Fe₃Co₈Pd (P2/m, #10) / DFT-PBE / magnetization M: 1.73 Bohr magnetons per atom
K₂Zn₂Cr₂O₇ (Pnn2, #34) / DFT-r2SCAN / magnetization M: 0.31 Bohr magnetons per atom
BaMn₂P₂ (P3̄m1, #164) / WC / magnetization M: 0.72 Bohr magnetons per atom
RuCoAg₂ (Fm3̄m, #225) / DFT-PBEsol / magnetization M: 0.84 Bohr magnetons per atom
La₂NiZrO₆ (P4/mmm, #123) / DFT-PBEsol / magnetization M: 0.05 Bohr magnetons per atom
CoNi₄Pd₅ (P6̄m2, #187) / DFT-PBE (remark: doubtful: the run may have ended in a false, metastable or unconverged electronic or spin state) / magnetization M: 0.19 Bohr magnetons per atom
Ni3BP (Cmcm) / DFT-PBE / magnetization M: 0.00 Bohr magnetons per atom
Fe3GaC (Pm-3m), spins ferromagnetic / DFT-r2SCAN / magnetization M: 1.21 Bohr magnetons per atom
TiFe₃O₆ (R3, #146) / DFT-PBE / magnetization M: 0.40 Bohr magnetons per atom
CaMnO₃ (calcium manganite) (P6₃/mmc, #194) / DFT (LDA) (remark: not the ground state) / magnetization M: 0.59 Bohr magnetons per atom
BaCaV2O6 (P4/mmm), spins ferromagnetic / DFT-PBE (remark: doubtful) / magnetization M: 0.05 Bohr magnetons per atom
TiBiFe₂O₆ (R3, #146) / SCAN (remark: not the ground state) / magnetization M: 0.90 Bohr magnetons per atom
Fe₃CoNi₂ (C2/m, #12), +3% biaxial strain in the (001) plane, other dimensions held / DFT-PBE / magnetization M: 1.80 Bohr magnetons per atom
MnFePb₄ (I422, #97) / DFT-r2SCAN / magnetization M: 1.04 Bohr magnetons per atom
Hf₂TiVO₈ (P4̄2m, #111), on the lattice of Hf2ZrTiO8 / DFT-PBE / magnetization M: 0.08 Bohr magnetons per atom
LuCo3B2 (P6/mmm), on the lattice of LuOs3B2 / DFT-r2SCAN / magnetization M: 0.46 Bohr magnetons per atom